Relaxed structures from a DFT study of a regular Si-O bond near the interface of HfO2/SiO2 on Si0.75Ge0.25(001) strained to Si

They can include metastable forms and reference structures, such as a clean host or a free molecule. Learned potentials proposed many of the starting structures, and made any amorphous part.

A reaction's end (Ge22H6Hf33O131Si100), relaxed in r2SCAN:
292
Lattice="10.8885 0 0 0 10.8885 0 1.0626 -0.3853 38.1647" pbc="T T T"
O 2.84 2.731 0.081
O 8.307 8.104 0.13
Si 4.043 3.83 0.225
Si 9.471 9.241 0.202
Si 1.588 1.717 0.32
Si 1.991 7.022 0.288
Si 4.066 9.352 0.273
Si 7.199 6.95 0.397
Si 7.495 1.767 0.48
Si 9.137 3.532 0.479
Ge 2.818 0.018 1.527
Si 0.236 8.099 1.492
Si 8.502 0.014 1.631
Si 5.669 2.733 1.601
Si 3.058 5.468 1.635
Ge 5.579 8.142 1.626
Ge 8.295 5.35 1.719
Ge 0.058 2.712 1.76
Si 4.286 1.33 2.925
Si 9.801 6.745 2.949
Ge 1.548 4.167 2.989
Si 1.514 9.479 2.956
Ge 7.011 9.571 2.963
Si 6.912 4.048 3.119
Si 4.327 6.763 3.102
Si 9.756 1.25 3.168
Ge 2.921 2.686 4.343
Ge 8.392 8.109 4.334
Si 5.599 -0.006 4.362
Si 8.332 2.669 4.416
Si 0.189 5.46 4.423
Si 2.9 8.154 4.357
Si 5.643 5.421 4.496
Si 0.248 10.793 4.455
Si 6.962 1.319 5.739
Si 1.554 6.804 5.741
Si 1.578 1.313 5.787
Si 9.723 4.046 5.766
Si 4.254 4.05 5.764
Si 7.032 6.773 5.806
Si 4.273 9.497 5.755
Si 9.731 9.466 5.756
Ge 8.344 -0.05 7.111
Ge 5.59 2.657 7.134
Si 11.083 2.675 7.138
Ge 2.902 5.426 7.132
Si 5.644 8.133 7.142
Si 2.949 -0.016 7.154
Si 8.395 5.415 7.159
Ge 11.053 8.092 7.156
Si 9.725 1.307 8.505
Si 1.544 4.044 8.509
Ge 6.985 4.052 8.523
Si 4.301 6.761 8.524
Ge 1.551 9.508 8.531
Si 6.997 9.474 8.525
Si 4.272 1.306 8.579
Si 9.709 6.742 8.585
Si 5.672 -0.06 9.904
Si 11.017 -0.059 9.903
Ge 8.338 2.619 9.929
Si 2.913 2.725 9.888
Si 5.614 5.402 9.918
Si 11.106 5.383 9.903
Ge 2.941 8.109 9.939
Si 8.344 8.139 9.92
Si 1.522 1.329 11.143
Si 9.725 4.035 11.214
Si 6.965 6.777 11.245
Si 4.286 4.042 11.324
Si 1.543 6.738 11.312
Si 4.35 9.488 11.276
Si 6.989 1.226 11.367
Si 9.677 9.486 11.351
Ge 2.941 0.035 12.506
Ge 10.993 2.573 12.556
Ge 8.391 5.437 12.567
Si 5.639 2.623 12.683
Si 2.955 5.457 12.685
Ge 5.638 8.092 12.736
Si 11.083 8.121 12.67
Si 8.305 -0.12 12.829
Ge 1.522 4.001 13.855
Si 7.051 4.02 13.919
Si 1.621 9.533 13.883
Si 9.722 6.783 14.048
Si 4.28 1.261 14.07
Si 9.691 1.263 14.125
Si 4.19 6.826 14.201
Ge 6.982 9.384 14.362
Si 2.597 2.426 15.192
Si 10.899 5.16 15.21
Si 5.867 5.54 15.216
Si 0.505 0.125 15.295
Si 8.633 2.973 15.341
Si 3.217 8.701 15.388
Si 5.025 10.335 15.404
Si 8.181 7.649 15.628
O 1.546 1.313 15.748
O 9.784 4.073 15.78
O 7.079 6.45 15.847
H 4.374 4.046 16.281
H 0.782 5.779 16.308
O 5.245 4.516 16.423
O 3.047 3.266 16.534
O 7.964 2.407 16.714
O 11.131 10.217 16.704
H 5.275 -0.117 16.809
O 2.427 8.641 16.859
O 8.814 7.951 17.119
O 4.962 6.538 17.532
Si 1.226 9.374 17.703
Si 2.656 3.419 18.13
Si 7.832 2.973 18.241
O 1.138 4.014 18.248
O 10.069 5.898 18.176
H 5.018 7.266 18.151
O 6.736 4.145 18.276
Si 5.328 5.064 18.252
Si 9.745 7.47 18.376
O 11.148 8.28 18.399
O 9.348 3.429 18.678
O 3.901 4.302 18.656
O 2.74 1.947 18.771
Si 10.572 4.499 18.844
O 1.917 10.32 18.824
O 7.288 1.761 19.172
Si 2.071 0.803 19.692
O 5.734 5.786 19.69
O 8.955 7.717 19.801
O 0.587 1.356 20.067
O 6.643 10.2 20.13
Si 7.478 0.708 20.384
O 10.782 4.781 20.411
O 9.089 0.427 20.481
O 2.928 0.59 21.04
Si 6.375 5.264 21.058
Si 10.358 1.116 21.187
O 7.847 4.62 21.231
Si 9.204 8.032 21.384
Hf 6.038 8.884 21.47
O 10.416 8.976 21.649
O 5.341 4.175 21.717
O 7.079 1.29 21.83
O 3.294 5.785 21.849
O 6.433 6.731 21.803
Hf 9.721 4.533 21.996
O 10.023 2.488 22.061
O 4.199 8.268 22.068
O 7.893 8.676 22.209
O 2.871 3.178 22.348
O 9.338 6.651 22.287
O 1.593 7.74 22.286
Si 3.917 4.394 22.401
O 10.945 0.307 22.472
Si 3.051 7.221 22.535
O 5.409 10.326 22.742
Hf 3.158 1.066 22.953
Hf 0.698 9.264 23.242
O 11.299 4.862 23.317
O 2.577 9.995 23.438
Hf 7.595 6.691 23.556
Hf 6.59 0.901 23.71
O 4.906 1.995 23.763
O 1.575 1.833 23.861
O 6.486 5.054 24.022
Hf 10.425 1.565 24.106
O 3.838 4.631 24.055
O 8.869 4.914 24.133
O 8.41 2.028 24.179
O 3.363 7.244 24.212
Hf 1.839 3.853 24.334
O 5.896 7.664 24.285
Hf 4.453 9.227 24.291
O 11.486 7.863 24.789
Hf 10.442 6.077 24.904
O 10.639 10.628 24.884
O 8.763 7.518 24.989
O 6.226 10.192 25.056
O 3.715 0.363 25.213
Hf 7.513 3.647 25.197
Hf 5.048 5.959 25.174
O 11.004 3.096 25.413
O 1.387 5.511 25.635
O 6.588 1.71 25.721
Hf 4.546 2.232 25.886
O 2.712 3.024 26.054
O 5.592 4.041 26.121
Hf 2.161 7.35 26.165
O 3.719 8.805 26.192
O 6.719 6.287 26.509
O 3.76 6.061 26.683
O 8.605 9.8 26.702
O 9.804 6.019 26.783
Hf 6.818 -0.223 26.926
Hf 10.527 10.447 26.937
O 1.455 0.796 27.006
Hf 8.303 7.614 26.971
O 1.277 9.138 27.025
O 8.005 3.78 27.089
Hf 3.022 10.501 27.064
O 9.925 1.477 27.19
Hf 0.936 2.735 27.31
O 4.693 0.909 27.512
O 6.495 8.834 27.72
Hf 6.513 4.931 28.075
O 1.939 6.924 28.231
O 9.967 7.962 28.204
O 7.268 1.149 28.36
O 10.395 3.925 28.368
Hf 8.882 2.508 28.545
O 2.243 3.806 28.472
O 4.902 3.683 28.633
Hf 3.372 5.491 28.654
O 8.029 6.18 28.732
Hf 9.961 5.865 28.917
O 5.22 6.402 29.016
O 2.769 9.736 29.023
O 10.626 10.353 29.027
Hf 0.832 8.527 29.136
Hf 5.597 1.894 29.367
O 0.923 1.88 29.506
Hf 5.759 8.342 29.548
O 7.298 3.475 29.573
O 5.406 10.492 29.819
O 3.726 1.514 30.054
O 11.075 6.945 30.279
O 9.279 1.887 30.44
Hf 2.357 2.979 30.35
O 2.893 5.125 30.538
O 7.375 8.205 30.523
Hf 10.9 0.498 30.74
Hf 3.602 10.37 30.678
O 9.535 4.668 30.9
O 4.396 8.476 31.05
O 0.917 9.368 31.046
O 5.852 2.499 31.402
Hf 7.929 3.242 31.558
O 1.945 0.857 31.756
O 1.054 3.688 31.811
Si 10.574 4.502 32.116
Si 7.704 8.403 32.091
O 3.503 3.386 32.219
O 7.064 4.928 32.223
Hf 11.157 7.87 32.294
O 9.878 0.086 32.428
O 2.384 7.215 32.42
O 9.164 7.843 32.36
O 7.453 9.952 32.457
Hf 2.508 5.185 32.61
Si 4.826 2.6 32.669
O 7.805 1.703 32.793
O 11.227 5.813 32.783
O 6.493 7.59 32.91
O 3.205 9.836 32.862
O 4.252 1.119 33.042
Si 8.405 0.239 33.07
Si 2.74 0.474 33.145
O 4.714 5.943 33.089
Hf 4.044 7.951 33.118
O 9.751 3.578 33.212
Si 6.363 5.937 33.236
O 5.431 3.316 34.007
O 11.188 8.712 34.093
O 1.908 0.772 34.458
O 2.431 5.169 34.571
O 8.259 0.043 34.693
O 7.172 5.828 34.65
Si 9.967 3.418 34.872
O 3.407 7.585 34.977
O 11.496 2.875 35.211
O 8.78 2.485 35.415
O 9.624 4.895 35.417
O 9.248 7.45 35.396
O 3.476 2.526 35.483
Si 5.104 2.778 35.527
Si 10.748 8.116 35.517
Si 1.943 1.95 35.581
Si 8.475 6.042 35.606
Si 2.429 6.419 35.593
Si 7.795 1.216 35.7
O 6.183 1.544 35.654
O 11.811 6.951 35.877
O 5.438 3.762 36.788
O 10.804 9.182 36.775
O 1.844 1.247 37.039
O 2.83 5.826 37.059
O 7.854 5.956 37.106
O 8.111 0.735 37.202
H 5.786 9.536 37.231
H 10.704 3.581 37.328
O 4.014 7.868 37.968

A reaction's end (Ge22H6Hf33O131Si100), relaxed in HSE06:
292
Lattice="10.8885 0 0 0 10.8885 0 1.0626 -0.3853 38.1647" pbc="T T T"
O 2.846 2.759 0.112
Si 4.05 3.854 0.236
O 8.315 8.135 0.158
Si 9.481 9.265 0.211
Si 1.6 1.74 0.343
Si 2.003 7.063 0.298
Si 4.071 9.392 0.29
Si 7.207 6.982 0.412
Si 7.5 1.798 0.504
Si 9.136 3.563 0.506
Si 0.249 8.136 1.508
Si 8.519 0.047 1.642
Ge 2.831 0.055 1.559
Si 5.678 2.772 1.624
Si 3.073 5.507 1.639
Ge 5.587 8.18 1.638
Ge 8.303 5.387 1.746
Ge 0.066 2.749 1.774
Si 4.298 1.374 2.949
Ge 1.558 4.214 2.996
Si 9.813 6.788 2.965
Si 1.519 9.519 2.979
Ge 7.02 9.614 2.973
Si 6.914 4.09 3.145
Si 4.335 6.802 3.116
Si 9.766 1.288 3.182
Ge 8.404 8.158 4.346
Si 5.615 0.041 4.378
Ge 2.931 2.738 4.357
Si 8.347 2.712 4.428
Si 0.203 5.506 4.436
Si 2.913 8.198 4.371
Si 5.65 5.473 4.52
Si 0.26 10.841 4.475
Si 1.589 1.369 5.802
Si 6.977 1.368 5.752
Si 4.257 4.106 5.784
Si 9.735 4.095 5.777
Si 7.043 6.832 5.823
Si 1.567 6.854 5.752
Si 4.286 9.548 5.767
Si 9.741 9.518 5.773
Ge 8.357 0.004 7.133
Ge 5.611 2.718 7.14
Si 2.968 0.045 7.16
Si 0.21 2.734 7.155
Ge 2.905 5.483 7.158
Si 8.412 5.474 7.165
Ge 11.069 8.147 7.166
Si 5.658 8.197 7.161
Si 9.738 1.372 8.519
Si 1.541 4.106 8.543
Ge 6.999 4.122 8.532
Si 4.318 6.822 8.538
Ge 1.571 9.57 8.534
Si 4.293 1.372 8.581
Si 9.723 6.798 8.594
Si 7.008 9.537 8.557
Si 5.691 0.031 9.925
Si 11.037 0.004 9.899
Ge 8.358 2.702 9.94
Si 2.948 2.796 9.891
Si 11.095 5.448 9.942
Si 5.631 5.47 9.933
Ge 2.963 8.178 9.947
Si 8.36 8.184 9.933
Si 1.552 1.398 11.117
Si 4.309 4.116 11.345
Si 9.701 4.116 11.276
Si 1.56 6.809 11.316
Si 6.983 6.83 11.274
Si 9.695 9.545 11.337
Si 4.375 9.564 11.277
Si 6.999 1.347 11.388
Ge 2.959 0.11 12.493
Ge 11.056 2.658 12.531
Si 2.98 5.539 12.686
Ge 8.329 5.476 12.682
Ge 5.683 8.19 12.735
Si 11.092 8.182 12.666
Si 8.338 -0.022 12.78
Si 5.659 2.737 12.752
Ge 1.566 4.076 13.864
Si 1.642 9.597 13.855
Si 9.766 1.316 14.049
Si 4.286 1.334 14.062
Si 9.741 6.849 14.062
Si 6.981 4.104 14.154
Si 4.235 6.913 14.173
Ge 7.04 9.521 14.328
Si 2.638 2.505 15.214
Si 10.915 5.209 15.209
Si 0.546 0.178 15.278
Si 8.71 2.963 15.304
Si 3.254 8.773 15.329
Si 5.84 5.766 15.439
Si 5.054 10.412 15.368
Si 8.257 7.834 15.613
O 1.564 1.38 15.709
O 9.81 4.101 15.759
O 7.05 6.771 15.884
H 0.785 5.812 16.323
O 8.19 2.191 16.649
O 3.056 3.298 16.565
O 11.199 10.253 16.685
H 5.292 -0.06 16.783
O 2.486 8.667 16.806
O 5.122 5.429 16.871
O 8.897 8.075 17.111
Si 1.286 9.379 17.663
O 6.498 3.56 18.002
Si 7.89 2.736 18.142
Si 2.587 3.37 18.109
O 1.083 3.998 18.235
Si 5.314 4.614 18.243
O 10.064 5.933 18.158
Si 9.799 7.517 18.352
O 11.226 8.269 18.355
O 9.246 3.505 18.605
O 2.67 1.898 18.732
H 5.61 8.568 18.686
O 3.838 4.192 18.768
Si 10.519 4.513 18.809
O 1.965 10.275 18.821
O 7.484 1.568 19.143
H 5.48 7.089 19.294
O 5.927 5.546 19.441
O 5.28 8.054 19.429
Si 2.064 0.757 19.684
O 9.012 7.764 19.77
O 0.566 1.273 20.052
O 6.667 10.184 20.153
Si 7.542 0.621 20.44
O 10.712 4.731 20.381
O 9.128 0.295 20.617
O 2.926 0.572 21.024
Si 6.367 5.153 20.987
Si 10.4 1.046 21.228
O 7.81 4.501 21.216
Si 9.154 7.991 21.376
Hf 5.931 8.804 21.363
O 5.248 4.13 21.578
O 6.33 6.624 21.669
O 7.086 1.29 21.824
O 3.26 5.771 21.837
O 10.313 8.937 21.799
Hf 9.701 4.47 21.997
O 10.047 2.425 22.074
O 7.783 8.546 22.143
O 9.267 6.569 22.206
O 4.158 8.239 22.187
O 2.825 3.148 22.327
O 1.552 7.708 22.315
Si 3.867 4.361 22.359
O 11.039 0.276 22.499
Si 3.001 7.178 22.576
O 5.328 10.326 22.708
Hf 3.144 1.013 22.946
O 11.269 4.816 23.311
Hf 0.676 9.231 23.301
Hf 7.542 6.643 23.488
O 2.558 9.963 23.468
Hf 6.542 0.852 23.677
O 4.872 1.968 23.747
O 1.584 1.81 23.892
O 3.826 4.59 24.011
O 6.458 5.001 23.984
Hf 10.43 1.536 24.121
O 8.841 4.862 24.095
O 8.405 1.981 24.182
O 3.315 7.173 24.243
Hf 1.829 3.819 24.338
O 5.866 7.586 24.251
Hf 4.446 9.181 24.261
O 11.445 7.816 24.826
Hf 10.409 6.023 24.898
O 8.712 7.431 24.942
O 10.625 10.598 24.896
O 6.231 10.134 25.021
O 3.72 0.331 25.224
Hf 7.492 3.598 25.175
Hf 5.027 5.899 25.165
O 10.992 3.062 25.42
O 1.356 5.472 25.63
O 6.557 1.661 25.685
Hf 4.523 2.187 25.875
O 2.699 3.005 26.06
O 5.577 3.997 26.096
Hf 2.146 7.305 26.172
O 3.693 8.769 26.173
O 6.691 6.248 26.501
O 3.743 6.011 26.684
O 8.6 9.751 26.683
O 9.762 5.98 26.77
Hf 6.816 -0.257 26.892
Hf 8.287 7.566 26.944
O 1.449 0.761 27.012
O 1.269 9.106 27.035
Hf 10.519 10.413 26.95
O 7.975 3.734 27.073
Hf 3.013 10.457 27.061
O 9.925 1.442 27.201
Hf 0.929 2.7 27.322
O 4.682 0.882 27.511
O 6.487 8.815 27.716
Hf 6.502 4.9 28.065
O 1.936 6.889 28.237
O 9.966 7.914 28.182
O 7.252 1.117 28.334
O 10.374 3.897 28.364
Hf 8.862 2.477 28.537
O 2.23 3.772 28.488
O 4.9 3.659 28.631
Hf 3.369 5.456 28.66
O 8.014 6.156 28.718
Hf 9.945 5.841 28.909
O 5.21 6.382 29.014
O 2.767 9.702 29.027
O 10.612 10.312 29.031
Hf 0.824 8.493 29.134
Hf 5.587 1.855 29.36
O 0.915 1.85 29.523
Hf 5.761 8.324 29.548
O 7.289 3.441 29.571
O 5.395 10.472 29.818
O 3.722 1.491 30.062
O 11.054 6.921 30.275
O 9.258 1.849 30.428
Hf 2.351 2.953 30.366
O 2.889 5.087 30.545
O 7.373 8.211 30.532
Hf 10.885 0.468 30.741
Hf 3.595 10.349 30.68
O 9.536 4.625 30.921
O 0.904 9.34 31.043
O 4.404 8.465 31.055
O 5.85 2.472 31.407
Hf 7.922 3.218 31.557
O 1.941 0.827 31.766
O 1.06 3.666 31.829
Si 10.579 4.474 32.133
Si 7.711 8.394 32.097
O 3.506 3.367 32.227
O 7.071 4.901 32.247
Hf 11.158 7.845 32.297
O 9.877 0.077 32.439
O 2.395 7.193 32.422
O 9.169 7.831 32.356
O 7.463 9.935 32.49
Hf 2.512 5.167 32.62
Si 4.826 2.578 32.675
O 7.815 1.689 32.8
O 11.237 5.792 32.777
O 6.506 7.571 32.91
O 3.211 9.821 32.863
O 4.247 1.101 33.049
Si 8.411 0.229 33.09
O 4.732 5.935 33.107
Hf 4.055 7.934 33.117
Si 2.741 0.455 33.153
O 9.775 3.564 33.244
Si 6.38 5.923 33.25
O 5.427 3.29 34.014
O 11.187 8.693 34.095
O 1.919 0.765 34.47
O 2.441 5.184 34.583
O 8.267 0.047 34.714
O 7.19 5.829 34.664
Si 9.985 3.411 34.9
O 3.422 7.594 34.978
O 11.51 2.863 35.247
O 8.799 2.478 35.436
O 9.629 4.885 35.443
O 9.267 7.441 35.413
O 3.487 2.51 35.503
Si 5.111 2.767 35.539
Si 10.761 8.115 35.527
Si 1.956 1.934 35.6
Si 8.488 6.04 35.625
Si 2.447 6.434 35.6
Si 7.808 1.219 35.722
O 6.198 1.545 35.67
O 11.832 6.965 35.891
O 5.443 3.755 36.796
O 10.813 9.186 36.781
O 1.868 1.238 37.06
O 2.853 5.864 37.072
O 7.869 5.976 37.124
O 8.114 0.761 37.231
H 5.785 9.583 37.251
H 10.693 3.613 37.353
O 4.013 7.918 37.986

A reaction's end (Ge22H6Hf33O131Si100), relaxed in HSE06:
292
Lattice="10.8885 0 0 0 10.8885 0 1.0626 -0.3853 38.1647" pbc="T T T"
O 2.84 2.722 0.106
Si 4.041 3.82 0.239
O 8.308 8.101 0.156
Si 9.471 9.233 0.216
Si 1.591 1.707 0.333
Si 1.99 7.024 0.295
Si 4.063 9.351 0.284
Si 7.198 6.949 0.409
Si 7.489 1.761 0.498
Si 9.126 3.52 0.499
Ge 2.818 0.013 1.544
Si 0.236 8.094 1.503
Si 8.5 0.007 1.639
Si 5.665 2.728 1.617
Si 3.055 5.465 1.637
Ge 5.574 8.137 1.636
Ge 8.291 5.345 1.733
Ge 0.053 2.704 1.768
Si 4.285 1.325 2.938
Ge 1.544 4.166 2.991
Si 9.802 6.74 2.955
Si 1.51 9.474 2.967
Ge 7.007 9.568 2.97
Si 6.906 4.043 3.13
Si 4.322 6.755 3.109
Si 9.752 1.242 3.176
Ge 2.916 2.683 4.345
Ge 8.389 8.103 4.336
Si 5.596 -0.011 4.369
Si 8.33 2.664 4.418
Si 0.185 5.454 4.427
Si 2.897 8.149 4.361
Si 5.638 5.417 4.503
Si 0.245 10.787 4.461
Si 6.959 1.315 5.739
Si 1.551 6.8 5.739
Si 1.574 1.31 5.789
Si 4.248 4.047 5.766
Si 9.719 4.041 5.766
Si 7.029 6.769 5.809
Si 4.27 9.492 5.757
Si 9.728 9.461 5.758
Ge 8.341 -0.054 7.109
Ge 5.587 2.653 7.131
Si 11.08 2.671 7.136
Ge 2.897 5.424 7.131
Si 5.641 8.13 7.14
Si 2.946 -0.018 7.151
Si 8.393 5.411 7.157
Ge 11.05 8.088 7.154
Si 9.723 1.304 8.5
Si 1.538 4.04 8.505
Ge 6.982 4.049 8.519
Si 4.3 6.758 8.519
Ge 1.548 9.507 8.526
Si 6.993 9.47 8.521
Si 4.268 1.303 8.576
Si 9.705 6.737 8.582
Si 5.669 -0.062 9.896
Si 11.012 -0.062 9.894
Ge 8.335 2.615 9.923
Si 2.911 2.724 9.88
Si 5.61 5.4 9.909
Si 11.102 5.38 9.897
Ge 2.94 8.107 9.932
Si 8.34 8.135 9.912
Si 1.518 1.327 11.126
Si 9.722 4.034 11.205
Si 6.96 6.774 11.232
Si 4.282 4.042 11.313
Si 1.54 6.737 11.302
Si 4.35 9.486 11.266
Si 9.673 9.482 11.339
Si 6.985 1.224 11.359
Ge 2.937 0.035 12.489
Ge 10.992 2.569 12.54
Ge 8.383 5.434 12.556
Si 5.634 2.622 12.669
Si 2.957 5.461 12.67
Ge 5.639 8.093 12.723
Si 11.078 8.119 12.656
Si 8.303 -0.123 12.813
Ge 1.523 4.003 13.834
Si 7.04 4.018 13.909
Si 1.618 9.532 13.864
Si 9.716 6.783 14.031
Si 4.275 1.26 14.051
Si 9.69 1.259 14.103
Si 4.189 6.831 14.185
Ge 6.984 9.383 14.346
Si 2.595 2.427 15.173
Si 10.889 5.154 15.183
Si 5.862 5.545 15.207
Si 0.505 0.127 15.273
Si 8.627 2.964 15.317
Si 3.217 8.707 15.363
Si 5.025 10.336 15.377
Si 8.181 7.649 15.615
O 1.541 1.317 15.714
O 9.774 4.066 15.74
O 7.077 6.455 15.823
H 4.37 4.047 16.267
H 0.761 5.764 16.292
O 5.235 4.519 16.407
O 3.041 3.261 16.519
O 7.974 2.392 16.694
O 11.14 10.226 16.685
H 5.273 -0.117 16.782
O 2.433 8.654 16.835
O 8.817 7.945 17.105
O 4.991 6.525 17.532
Si 1.234 9.384 17.681
Si 2.652 3.42 18.112
Si 7.839 2.961 18.216
O 1.141 4.025 18.239
O 6.731 4.117 18.245
Si 5.334 5.043 18.238
O 10.085 5.909 18.173
H 5.071 7.247 18.151
Si 9.756 7.478 18.361
O 11.155 8.291 18.371
O 9.346 3.441 18.644
O 3.9 4.296 18.635
O 2.724 1.952 18.758
Si 10.572 4.503 18.831
O 1.923 10.324 18.806
O 7.31 1.751 19.156
Si 2.067 0.804 19.677
O 5.746 5.749 19.68
O 8.978 7.731 19.79
O 0.58 1.337 20.06
O 6.642 10.2 20.123
Si 7.479 0.704 20.376
O 10.766 4.763 20.4
O 9.087 0.422 20.491
O 2.925 0.605 21.024
Si 6.367 5.256 21.061
Si 10.358 1.11 21.187
O 7.835 4.615 21.253
Si 9.207 8.026 21.377
Hf 6.035 8.882 21.46
O 5.329 4.181 21.727
O 10.408 8.968 21.679
O 7.069 1.288 21.817
O 6.417 6.727 21.791
O 3.29 5.797 21.861
Hf 9.717 4.53 21.994
O 10.027 2.481 22.058
O 4.201 8.275 22.069
O 7.889 8.657 22.191
O 9.331 6.642 22.27
O 1.601 7.756 22.293
O 2.865 3.195 22.358
Si 3.909 4.408 22.412
O 10.947 0.307 22.471
Si 3.055 7.234 22.541
O 5.43 10.313 22.745
Hf 3.144 1.077 22.938
O 11.282 4.856 23.323
Hf 0.703 9.272 23.251
O 2.587 10.008 23.433
Hf 7.589 6.692 23.543
Hf 6.588 0.906 23.7
O 4.89 1.979 23.754
O 1.568 1.845 23.851
O 6.484 5.061 24.032
Hf 10.425 1.574 24.099
O 3.834 4.641 24.06
O 8.862 4.919 24.13
O 8.406 2.036 24.176
O 3.366 7.258 24.215
Hf 1.835 3.86 24.342
O 5.896 7.663 24.286
Hf 4.457 9.237 24.296
O 11.483 7.87 24.793
O 10.643 -0.244 24.887
Hf 10.435 6.082 24.901
O 8.756 7.506 24.983
O 6.227 10.206 25.06
O 3.712 0.363 25.229
Hf 7.508 3.654 25.202
Hf 5.05 5.963 25.184
O 11.008 3.091 25.418
O 1.381 5.522 25.626
O 6.579 1.723 25.703
Hf 4.54 2.227 25.875
O 2.707 3.025 26.051
O 5.587 4.044 26.125
Hf 2.16 7.355 26.17
O 3.713 8.812 26.193
O 6.714 6.291 26.519
O 3.754 6.069 26.687
O 8.613 9.801 26.701
O 9.799 6.026 26.781
Hf 6.828 -0.217 26.925
Hf 10.534 10.459 26.94
O 1.458 0.799 27.019
Hf 8.306 7.613 26.971
O 1.279 9.144 27.033
O 7.994 3.782 27.096
Hf 3.024 10.503 27.076
O 9.932 1.484 27.206
Hf 0.934 2.735 27.317
O 4.695 0.925 27.511
O 6.508 8.848 27.729
Hf 6.514 4.939 28.084
O 1.937 6.926 28.231
O 9.97 7.955 28.205
O 7.264 1.161 28.353
O 10.392 3.93 28.371
O 2.244 3.805 28.477
Hf 8.878 2.516 28.551
O 4.906 3.7 28.652
Hf 3.372 5.493 28.657
O 8.032 6.187 28.731
Hf 9.963 5.873 28.915
O 5.214 6.416 29.018
O 2.772 9.737 29.035
O 10.63 10.35 29.026
Hf 0.831 8.53 29.138
Hf 5.596 1.9 29.369
O 0.923 1.885 29.521
O 7.298 3.475 29.583
Hf 5.765 8.353 29.555
O 5.403 10.497 29.812
O 3.73 1.52 30.061
O 11.072 6.948 30.28
O 9.27 1.88 30.438
Hf 2.359 2.985 30.356
O 2.885 5.121 30.538
O 7.376 8.221 30.536
Hf 10.896 0.496 30.741
Hf 3.609 10.379 30.686
O 9.544 4.65 30.925
O 0.901 9.367 31.047
O 4.412 8.494 31.063
O 5.859 2.492 31.413
Hf 7.933 3.24 31.568
O 1.947 0.847 31.76
O 1.068 3.688 31.827
Si 10.587 4.493 32.135
Si 7.713 8.41 32.1
O 3.517 3.396 32.215
O 7.071 4.923 32.245
Hf 11.16 7.866 32.299
O 9.882 0.093 32.433
O 2.397 7.218 32.425
O 9.171 7.848 32.36
O 7.465 9.954 32.477
Hf 2.517 5.191 32.613
Si 4.828 2.6 32.674
O 7.82 1.705 32.803
O 11.242 5.812 32.78
O 6.509 7.591 32.917
O 3.213 9.841 32.867
O 4.245 1.123 33.041
Si 8.415 0.243 33.082
Si 2.739 0.473 33.15
O 4.732 5.956 33.1
Hf 4.054 7.955 33.126
O 9.779 3.577 33.24
Si 6.378 5.942 33.248
O 5.423 3.305 34.018
O 11.184 8.702 34.102
O 1.91 0.775 34.462
O 2.444 5.184 34.574
O 8.27 0.047 34.703
O 7.184 5.836 34.662
Si 9.983 3.413 34.898
O 3.421 7.593 34.983
O 11.509 2.87 35.245
O 8.799 2.475 35.431
O 9.624 4.885 35.443
O 9.263 7.438 35.413
O 3.484 2.507 35.5
Si 5.108 2.765 35.537
Si 10.758 8.112 35.529
Si 1.951 1.936 35.598
Si 8.482 6.038 35.623
Si 2.445 6.429 35.596
Si 7.807 1.215 35.712
O 6.197 1.542 35.655
O 11.829 6.959 35.884
O 5.438 3.74 36.804
O 10.807 9.171 36.791
O 1.859 1.226 37.049
O 2.84 5.836 37.062
O 7.856 5.96 37.117
O 8.107 0.741 37.217
H 5.781 9.536 37.244
H 10.683 3.565 37.346
O 4.005 7.876 37.985
